Calculated properties

| Crystal | Symmetry | Method | Result |
|---|---|---|---|
| monoclinic Ir1 Rh5 Se8 | P2 | r2SCAN | density 8.51 g/cm³; energy above competing phases 13 meV/atom |
| triclinic B2 Gd1 O6 Ti1 | P$\bar{1}$ | r²SCAN+U | density 4.93 g/cm³; energy above competing phases 17 meV/atom |
| orthorhombic Al1 Be1 Ga1 O4 | Pnma | r2SCAN | density 4.70 g/cm³; energy above competing phases -11 meV/atom; cohesive energy 5.88 eV/atom |
| triclinic Ba18 Mo6 O54 Sb1 Y11 | P$\bar{1}$ | r2SCAN | density 6.08 g/cm³; energy above competing phases 10 meV/atom; cohesive energy 6.15 eV/atom |
| Sr2AgAsI2 | P63/mmc | r²SCAN+rVV10 | density 4.96 g/cm³; energy above competing phases 21 meV/atom; cohesive energy 3.57 eV/atom |
| LiYTe5 | Cmcm | r2SCAN | density 4.82 g/cm³; energy above competing phases 58 meV/atom; cohesive energy 3.26 eV/atom; states at Fermi level 0.01 per eV per atom |
| triclinic O25 V1 W8 | P$\bar{1}$ | r2SCAN | density 6.86 g/cm³; cohesive energy 6.43 eV/atom; states at Fermi level 0.131 per eV per atom |
| monoclinic Ga1 Ge5 Ta3 | C2 | r2SCAN | density 11.26 g/cm³; energy above competing phases 4 meV/atom; cohesive energy 5.35 eV/atom; states at Fermi level 0.21 per eV per atom |
| tetragonal Ba3 O12 Ta4 | I4/mmm | r2SCAN | density 8.34 g/cm³; energy above competing phases 23 meV/atom; cohesive energy 7.00 eV/atom; states at Fermi level 0.18 per eV per atom |
| trigonal C6 Cr2 Ge1 Mn1 Te2 | P3m1 | r2SCAN | density 4.56 g/cm³; cohesive energy 5.46 eV/atom; states at Fermi level 0.239 per eV per atom |
| orthorhombic Hf1 Tl1 | Cmcm | PBEsol | density 14.20 g/cm³; energy above competing phases 145 meV/atom; states at Fermi level 0.68 per eV per atom |
| hexagonal Co3 Ga1 Ta2 | P6$_{3}$/mmc | PBEsol | density 13.19 g/cm³; energy above competing phases 14 meV/atom; states at Fermi level 1.19 per eV per atom |
| orthorhombic Mn1 N3 Ni8 Zn3 | Pmmm | r2SCAN | density 8.01 g/cm³; energy above competing phases 30 meV/atom; cohesive energy 4.15 eV/atom; states at Fermi level 0.49 per eV per atom |
| Ti9C6Sb2 | C2/m | r2SCAN | density 5.36 g/cm³; cohesive energy 6.36 eV/atom; states at Fermi level 0.428 per eV per atom |
| Hf2N3H2 | R-3m | r²SCAN+D4 | density 9.38 g/cm³; energy above competing phases 67 meV/atom; states at Fermi level 0.13 per eV per atom |
| Heusler ScPt$_{2}$Al | - | PBEsol | density 12.17 g/cm³; energy above competing phases 60 meV/atom; states at Fermi level 0.44 per eV per atom |